Computed values

With transition-state theory on r2SCAN+rVV10, we obtain for the reaction GaCl3(g) → GaCl2* + Cl* (dissociative adsorption; GaCl2 goes to the N rest atom and Cl to the Al adatom) at an adatom and the nearest rest atom (bare Al and bare N) on clean (2×2)-reconstructed AlN(0001̄) with aluminum adatoms (slab model with a 1.00 nm² lateral cell) (remark: this method missed its lab check on barriers) a base-10 logarithm of the rate constant (s⁻¹) at 1100 °C, with the adsorbed state as the initial state of 11.5, a base-10 logarithm of the rate constant (s⁻¹) at 1350 °C, with the adsorbed state as the initial state of 11.9 and a base-10 logarithm of the rate constant (s⁻¹) at 1600 °C, with the adsorbed state as the initial state of 12.2.
Calculations on the etch step *GaCl2 + Cl2(g) → *GaCl2-Cl + Cl (on 1 As), where Cl is shared with Ga (Cl2 splitting its Cl-Cl bond; once the site has reacted with 2 Cl2) on clean GaAs(110) surface (simulation box with 1.35 nm² in-plane area) with transition-state theory on RPBE//r2SCAN+rVV10 (remark: not checked against measurements; a barrierless path may exist; a higher saddle may lie on the way; a lower path may exist; the molecule first splits at other atoms; the saddle covers only a later part of the step) yield a base-10 logarithm of the rate constant k (s⁻¹) for crossing the activation barrier from the initial state of the reaction path at 25 °C of 8.4, a base-10 logarithm of the rate constant k (s⁻¹) for crossing the activation barrier from the initial state of the reaction path at 250 °C of 10.2 and a base-10 logarithm of the rate constant k (s⁻¹) for crossing the activation barrier from the initial state of the reaction path at 600 °C of 11.2.
Calculations on the ligand transfer F* + TaCl5 → Cl* + TaFCl4, which hands Cl to a top La atom (originally bonded to 9 F) on LaF₃(0001) surface (periodic surface cell, 1.33 nm² in area) with transition-state theory on RPBE//r2SCAN+rVV10 (remark: r2SCAN+rVV10 missed its lab check on barriers; a higher saddle may lie on the way; a lower path may exist; other bonds change too; the saddle may be that of another motion) yield a base-10 logarithm of the forward rate constant in s⁻¹ at 150 °C, with the adsorbed state as the initial state of 10.4 and a base-10 logarithm of the forward rate constant in s⁻¹ at 250 °C, with the adsorbed state as the initial state of 10.9.
With transition-state theory on rev-vdW-DF2//r2SCAN+rVV10, we obtain for the reaction Pt(MeCp)Me3 → Pt(MeCp)Me2* + Me* (dissociative adsorption) on bare Rh(111) surface (slab model with a 0.99 nm² lateral cell) (remark: r2SCAN+rVV10 missed its lab check on barriers; a barrierless path may exist; a lower path may exist; its electronic state is in doubt; r2SCAN+rVV10's magnetism here may be an artefact) a base-10 logarithm of the rate constant (s⁻¹) at 100 °C, with the adsorbed state as the initial state of 6.0, a base-10 logarithm of the rate constant (s⁻¹) at 200 °C, with the adsorbed state as the initial state of 7.5, a base-10 logarithm of the rate constant (s⁻¹) at 300 °C, with the adsorbed state as the initial state of 8.4 and a base-10 logarithm of the rate constant (s⁻¹) at 400 °C, with the adsorbed state as the initial state of 9.0.
With transition-state theory on r2SCAN+rVV10, we obtain for the reaction NH2* → NH* + H* (decomposition of an adsorbed fragment; the group's H moves to a surface Si atom that is two bonds from its site, and its N atom bonds to a surface Si atom that is bonded to its site) at the two atoms of one dimer (Si-NH2 and Si-H) on otherwise clean Si(001)-2×1 (2.36 nm² cell) (remark: this method missed its lab check on barriers; a spin crossing wasn't calculated; its electronic state is in doubt) a log10[k(400 °C)/s⁻¹] of -2.0, a log10[k(600 °C)/s⁻¹] of 1.4, a log10[k(800 °C)/s⁻¹] of 3.5 and a log10[k(1000 °C)/s⁻¹] of 5.0.
With transition-state theory on RPBE//r2SCAN+rVV10, we obtain for the ligand transfer O* + BF3 → O-BF2* + F*, which hands F to a top Y atom (originally bonded to 5 O) on bare bixbyite Y2O3(111) (1.94 nm² cell) (remark: not checked against measurements; the ligand ends on another atom) a base-10 logarithm of the forward rate constant in s⁻¹ at 150 °C, with the adsorbed state as the initial state of 8.9, a base-10 logarithm of the forward rate constant in s⁻¹ at 250 °C, with the adsorbed state as the initial state of 9.8 and a base-10 logarithm of the forward rate constant in s⁻¹ at 350 °C, with the adsorbed state as the initial state of 10.5.
Calculations on the reaction O-Co(C5H5)* + H2S → O-Co(SH)* + CpH (co-reactant's ligand exchange; following O-H* + CoCp2 → O-Co(C5H5)* + CpH; the grafted Co is bonded to one O and one OH of the surface) on α-cristobalite SiO2(101) with 4.9 single silanols per nm² (1.63 nm² cell) with transition-state theory on ωB97M-V//r2SCAN+rVV10 (remark: r2SCAN+rVV10 missed its lab check on barriers; a higher saddle may lie on the way; a spin crossing wasn't calculated; the reference surface isn't in its lowest form) yield a base-10 logarithm of the rate constant (s⁻¹) at 100 °C, with the adsorbed state as the initial state of -2.6, a base-10 logarithm of the rate constant (s⁻¹) at 200 °C, with the adsorbed state as the initial state of 0.6, a base-10 logarithm of the rate constant (s⁻¹) at 300 °C, with the adsorbed state as the initial state of 2.7 and a base-10 logarithm of the rate constant (s⁻¹) at 400 °C, with the adsorbed state as the initial state of 4.1.
Calculations on the reaction O-H* + O-ZrCl3* → (O)2ZrCl2* + HCl (later ligand exchange; following O-H* + ZrCl4 → O-ZrCl3* + HCl; the grafted Zr is bonded to one O and two OH of the surface) on hydroxylated (0001) slab of hexagonal La₂O₃ bearing 10.0 OH per square nanometer of surface (slab model with a 1.20 nm² lateral cell) with transition-state theory on RPBE//r2SCAN+rVV10 (remark: r2SCAN+rVV10 missed its lab check on barriers; a lower path may exist; may be largely strain; other bonds change too; the products lie above the transition state) yield a log10[k(100 °C)/s⁻¹] of -6.9, a log10[k(200 °C)/s⁻¹] of -2.6, a log10[k(300 °C)/s⁻¹] of 0.2 and a log10[k(400 °C)/s⁻¹] of 2.2.
Calculations on the reaction NH3 → NH2* + H* (dissociative adsorption) on bare Cu(100) (1.01 nm² cell) with transition-state theory on RPBE//r2SCAN+rVV10 (remark: r2SCAN+rVV10 missed its lab check on barriers) yield a base-10 logarithm of the rate constant (s⁻¹) at 300 °C, with the adsorbed state as the initial state of -0.2 and a base-10 logarithm of the rate constant (s⁻¹) at 400 °C, with the adsorbed state as the initial state of 1.6.
Calculations on the etch step (*N)2(*NH)SiH + HCl(g) → (*N)2(*NH)SiCl + H2(g) (HCl replacing H) on β-phase Si₃N₄ (0001) surface functionalized with NH₂ at 6.0 groups/nm² and NH at 6.0 groups/nm² (simulation box with 1.50 nm² in-plane area) with transition-state theory on rev-vdW-DF2//r2SCAN+rVV10 (remark: r2SCAN+rVV10 missed its lab check on barriers; a higher saddle may lie on the way; a proton is already shared or passed in the adsorbed state) yield a log10 of the forward rate constant (s⁻¹) at 25 °C, starting from the adsorbed reactant of -16.7, a log10 of the forward rate constant (s⁻¹) at 250 °C, starting from the adsorbed reactant of -3.7 and a log10 of the forward rate constant (s⁻¹) at 600 °C, starting from the adsorbed reactant of 3.3.
Calculations on the reaction O-H* + AlCl3 → O-AlCl2* + HCl (first ligand exchange) on hydroxylated β-Ga₂O₃(010) with 5.8 terminal and 5.8 bridging OH/nm² (slab model with a 1.37 nm² lateral cell) with transition-state theory on rev-vdW-DF2//r2SCAN+rVV10 (remark: r2SCAN+rVV10 missed its lab check on barriers; a lower path may exist; the products lie above the transition state; the saddle may be that of another motion) yield a base-10 logarithm of the rate constant (s⁻¹) at 100 °C, with an intermediate as the initial state of 1.4, a base-10 logarithm of the rate constant (s⁻¹) at 200 °C, with an intermediate as the initial state of 4.1, a base-10 logarithm of the rate constant (s⁻¹) at 300 °C, with an intermediate as the initial state of 5.8 and a base-10 logarithm of the rate constant (s⁻¹) at 400 °C, with an intermediate as the initial state of 7.0.
Calculations on the etch step (*Ge)GeH(OH)2 → *GeH + Ge(OH)2(g) (Ge(OH)2 leaving) on H-terminated Ge(111) (one H per surface Ge atom) (simulation box with 1.25 nm² in-plane area) with transition-state theory on HSE06-D3(BJ)//r2SCAN+rVV10 with a CCSD(T) cluster correction (remark: r2SCAN+rVV10 missed its lab check on barriers) yield a barrier-crossing rate constant at 25 °C, expressed as log10(k/s⁻¹) of -21.1, a barrier-crossing rate constant at 250 °C, expressed as log10(k/s⁻¹) of -6.2 and a barrier-crossing rate constant at 600 °C, expressed as log10(k/s⁻¹) of 1.7.
With transition-state theory on rev-vdW-DF2//r2SCAN+rVV10, we obtain for the ligand transfer O* + NbCl5 → O-NbCl4* + Cl*, which hands Cl to a top Al atom (originally bonded to 3 O) on bare a-Al₂O₃ (periodic surface cell, 1.11 nm² in area) (remark: not checked against measurements; a higher saddle may lie on the way; a ligand has nearly transferred in the adsorbed state; one patch of a glass that a learned potential made) a base-10 logarithm of the forward rate constant in s⁻¹ at 150 °C, with the adsorbed state as the initial state of 3.2, a base-10 logarithm of the forward rate constant in s⁻¹ at 250 °C, with the adsorbed state as the initial state of 4.9 and a base-10 logarithm of the forward rate constant in s⁻¹ at 350 °C, with the adsorbed state as the initial state of 6.1.
With transition-state theory on RPBE//r2SCAN+rVV10, we obtain for the reaction O-InCl2* + H2O → O-InCl(OH)* + HCl (co-reactant's ligand exchange; following O-H* + InCl3 → O-InCl2* + HCl; the grafted In is bonded to one O and one OH of the surface) on hydroxylated bixbyite In2O3(111), with 3.4 bridging OH per nm² (1.78 nm² cell) (remark: r2SCAN+rVV10 missed its lab check on barriers; a higher saddle may lie on the way; the products lie above the transition state; the saddle may be that of another motion) a base-10 logarithm of the rate constant (s⁻¹) at 400 °C, with the adsorbed state as the initial state of 5.4.
Calculations on the reaction O-H* + O-GaMe2* → (O)2GaMe* + CH4 (later ligand exchange; following O-H* + GaMe3 → O-GaMe2* + CH4; the grafted Ga is bonded to one O and one OH of the surface) on monoclinic HfO₂(1̄11) bearing 2.3 terminal OH and 2.3 bridging OH per nm² (hydroxylated) (simulation box cross-sectional area: 1.31 nm2) with transition-state theory on RPBE//r2SCAN+rVV10 (remark: r2SCAN+rVV10 missed its lab check on barriers) yield a lg(k/s⁻¹) for passage through the transition state at 100 °C of -6.2, a lg(k/s⁻¹) for passage through the transition state at 200 °C of -2.1, a lg(k/s⁻¹) for passage through the transition state at 300 °C of 0.5 and a lg(k/s⁻¹) for passage through the transition state at 400 °C of 2.4.
Calculations on the ligand transfer F* + ZrCl4 → Cl* + ZrFCl3, which hands Cl to a top Zn atom (originally bonded to 4 F and 1 O) on fluorinated wurtzite ZnO(10-10), with 11.9 F per nm² (1.34 nm² cell) with transition-state theory on rev-vdW-DF2//r2SCAN+rVV10 (remark: r2SCAN+rVV10 missed its lab check on barriers; a higher saddle may lie on the way; other bonds change too; the products lie above the transition state; the surface is metastable, as it has a lower form) yield a base-10 logarithm of the forward rate constant in s⁻¹ at 150 °C, with the adsorbed state as the initial state of 9.8, a base-10 logarithm of the forward rate constant in s⁻¹ at 250 °C, with the adsorbed state as the initial state of 10.5 and a base-10 logarithm of the forward rate constant in s⁻¹ at 350 °C, with the adsorbed state as the initial state of 10.9.
With transition-state theory on rev-vdW-DF2//r2SCAN+rVV10, we obtain for the reaction PH2C(CH3)3(g) → PHC(CH3)3* + H* (dissociative adsorption; PHC(CH3)3 goes to the Al atom and H to the As atom) at two bonded surface atoms (bare Al and bare As) on clean AlAs(110) surface (simulation box cross-sectional area: 1.36 nm2) (remark: r2SCAN+rVV10 missed its lab check on barriers) a log_10 k(400 °C) for barrier crossing by the adsorbed reactant (k in s⁻¹) of 3.3, a log_10 k(550 °C) for barrier crossing by the adsorbed reactant (k in s⁻¹) of 5.1 and a log_10 k(700 °C) for barrier crossing by the adsorbed reactant (k in s⁻¹) of 6.3.
Calculations on the etch step (*Si)Ge(OH)3 + H2O(g) + H2O(g) → *SiH + Ge(OH)4(g) + H2O(g) (H2O breaking the last Ge-Si back bond, with a second H2O as the proton's relay; once the site has reacted with 2 H2O) on dimerized Si₀.₅Ge₀.₅(100)-(2×1) with all dimer atoms singly capped by hydrogen (surface Ge with pre-reaction bonds to O of 1.78, 1.79 and 1.80 Å and to Si of 2.40 Å, of which the 2.40 Å one breaks, lateral cell area 1.22 nm²) with transition-state theory on HSE06-D3(BJ)//r2SCAN+rVV10 with a ωB97M-V cluster correction (remark: r2SCAN+rVV10 missed its lab check on barriers; one random arrangement of the alloy; the relay never takes the proton) yield a log10 of the forward rate constant (s⁻¹) at 25 °C, starting from the adsorbed reactant of -22.3, a log10 of the forward rate constant (s⁻¹) at 250 °C, starting from the adsorbed reactant of -7.5 and a log10 of the forward rate constant (s⁻¹) at 600 °C, starting from the adsorbed reactant of 0.3.
Calculations on the reaction CH3* + H* → CH2* + H2(g) (elimination from an adsorbed fragment; the group's H leaves with the other site's H) at two bonded surface atoms (Si-CH3 and C-H) on otherwise H-terminated 4H-SiC(112̄0) (simulation box cross-sectional area: 1.07 nm2) with transition-state theory on r2SCAN+rVV10 (remark: not checked against measurements) yield a lg(k/s⁻¹) for passage through the transition state at 1100 °C of -0.9, a lg(k/s⁻¹) for passage through the transition state at 1350 °C of 1.5 and a lg(k/s⁻¹) for passage through the transition state at 1600 °C of 3.3.
Calculations on the reaction H2O → OH* + H* (dissociative adsorption) on clean InP(110) (slab model with a 1.47 nm² lateral cell) with transition-state theory on RPBE//r2SCAN+rVV10 (remark: r2SCAN+rVV10 missed its lab check on barriers) yield a base-10 logarithm of the rate constant (s⁻¹) at 300 °C, with the adsorbed state as the initial state of 1.2 and a base-10 logarithm of the rate constant (s⁻¹) at 400 °C, with the adsorbed state as the initial state of 2.9.
Calculations on the etch step HF(g) → F (on 1 Zr) + H (on 1 O) (HF splitting its H-F bond, starting over Zr and O) on hydroxylated m-ZrO₂(1̄11) (2.3 terminal OH, 2.3 bridging OH, 2.3 H₂O per nm²) (simulation box with 1.33 nm² in-plane area) with transition-state theory on HSE06-D3(BJ)//r2SCAN+rVV10 (remark: not checked against measurements) yield a log10 of the forward rate constant (s⁻¹) at 25 °C, starting from the adsorbed reactant of 11.7, a log10 of the forward rate constant (s⁻¹) at 250 °C, starting from the adsorbed reactant of 12.1 and a log10 of the forward rate constant (s⁻¹) at 600 °C, starting from the adsorbed reactant of 12.3.
Calculations on the reaction H* + H* → H2(g) (recombinative desorption) at two neighbouring top atoms (Ga-H and Ga-H) on hydrogen-covered In₀.₂₅Ga₀.₇₅N(0001) (fractional H surface coverage 0.75, slab supercell with 1.11 nm² surface area per side) with transition-state theory on r2SCAN+rVV10 (remark: this method missed its lab check on barriers; one random arrangement of the alloy) yield a log10[k(700 °C)/s⁻¹] of 2.2, a log10[k(900 °C)/s⁻¹] of 4.4 and a log10[k(1100 °C)/s⁻¹] of 5.9.
Calculations on the reaction ZnEt2 → ZnEt* + Et* (dissociative adsorption) on monolayer h-BN (1.35 nm² cell) with transition-state theory on rev-vdW-DF2//r2SCAN+rVV10 (remark: r2SCAN+rVV10 missed its lab check on barriers) yield a log_10 k(300 °C) for barrier crossing by the adsorbed reactant (k in s⁻¹) of -0.9 and a log_10 k(400 °C) for barrier crossing by the adsorbed reactant (k in s⁻¹) of 1.0.
With transition-state theory on rev-vdW-DF2//r2SCAN+rVV10, we obtain for the reaction B(C2H5)3(g) + H* → B(C2H5)2* + C2H6(g) (exchange with a surface group; the molecule's C atom bonds to the surface group's H atom, and the rest of the molecule stays on the surface) at a surface N adatom on H-passivated InN(0001) (2×2) surface with N adatoms (slab model with a 1.30 nm² lateral cell) (remark: not checked against measurements) a base-10 logarithm of the rate constant (s⁻¹) at 400 °C, with the adsorbed state as the initial state of 0.6, a base-10 logarithm of the rate constant (s⁻¹) at 550 °C, with the adsorbed state as the initial state of 2.9 and a base-10 logarithm of the rate constant (s⁻¹) at 700 °C, with the adsorbed state as the initial state of 4.5.